Computed values

Mg2Al3GaS4Se4 [P1, No. 1] by mBJ => effective mass of electrons 0.39 m₀
Bi2PoSe2 [R3m, No. 160], 2D form, 2 layers by vdW-DF-C09 => effective mass of electrons 0.07 m₀
CsK2Cl3 [Immm] by HSE12 => effective mass of electrons 0.44 m₀
SrBiO3 [R3, No. 146] by r²SCAN => effective mass of electrons 2.21 m₀
CdZn4Te5 [Cm] by r²SCAN => effective mass of electrons 0.11 m₀
SnGeS2Se2 [P21/m, No. 11], 2D form, 4 layers by HISS (remark: doubtful) => effective mass of electrons 0.32 m₀
InGaSSe [P3m1], sheet, 1 layer by PBEsol+D3(BJ) => effective mass of electrons 0.19 m₀
SrMg2V2O8 [R3m] by r²SCAN (remark: doubtful) => effective mass of electrons 4.45 m₀
Hf2ZrSn2S10 [Cm, No. 8] by r²SCAN+rVV10 => effective mass of electrons 0.54 m₀
InGa3Se4 [P2/m, No. 10] by r²SCAN-L => effective mass of electrons 0.15 m₀
Rb5CuSb2 [R-3m, No. 166] by AM05 => effective mass of electrons 0.17 m₀
Cs3RbRhO4 [Cm] by GGA-PBEsol (remark: doubtful: two programs disagree under PBEsol) => effective mass of electrons 3.16 m₀
PdTl2Br2Cl4 [I4/mmm, No. 139] by r²SCAN => effective mass of electrons 0.53 m₀
RbBaBr3 [Pmmn] by r²SCAN+rVV10 => effective mass of electrons 0.61 m₀
Ba3SrSn2Te6 [P1, No. 1] by GGA-PBEsol (remark: doubtful) => effective mass of electrons 0.29 m₀
Ge2SnCl4F4 [C2/m, No. 12] by r²SCAN+rVV10 (remark: doubtful) => effective mass of electrons 0.69 m₀
BeCuAgCl4 [I-4, No. 82] by r²SCAN => effective mass of electrons 0.40 m₀
IrAlF6 [R-3, No. 148] by vdW-DF2 => effective mass of electrons 2.72 m₀
NbSe2Cl2 [P-1, No. 2] by r²SCAN+D3(BJ) (remark: doubtful) => effective mass of electrons 1.23 m₀
In3GaSe3S [Pmc21, No. 26] by r²SCAN+D3(BJ) => effective mass of electrons 0.14 m₀
LaY3O6 [Cm] by MS-PBEl (remark: doubtful) => effective mass of electrons 1.08 m₀
Tl5BiTe4 [C2/m, No. 12] by DFT-LDA (remark: doubtful: the gap is so narrow that the bands may be inverted) => effective mass of electrons 0.18 m₀
BeHg3S4 [P-43m] by WC => effective mass of electrons 0.09 m₀
Na4Ta3NbSe6Te2 [Cm] by GGA-PBEsol (remark: doubtful) => effective mass of electrons 0.48 m₀
KTaO3 [Amm2, No. 38] by EV93 => effective mass of electrons 0.43 m₀ [measured: KTaO3 (phase not stated): electron mass 0.8 m_e (n-type, slightly oxygen-deficient, from transport, transport measurements)]
BiSbSeTe2 [R-3m, No. 166], 2D form, 3 layers by PBEsol+D3 => effective mass of electrons 0.08 m₀
BeHg3Te3S [R3m, No. 160] by r²SCAN => effective mass of electrons 0.07 m₀
SnTeS4 [Pmn21, No. 31], 2D form, 3 layers by r²SCAN+D3(BJ) (remark: doubtful) => effective mass of electrons 0.44 m₀
Pb2SnMgTeS3 [P-1, No. 2] by r²SCAN (remark: doubtful) => effective mass of electrons 0.27 m₀
Tl2ReBr6 [C2/m] by rVV10 (remark: not the ground state) => effective mass of electrons 0.82 m₀
ScSiSe3 [R-3], sheet, 2 layers by DFT-LDA => effective mass of electrons 0.66 m₀
CdZn2Se2Te [P3m1, No. 156] by HSE => effective mass of electrons 0.12 m₀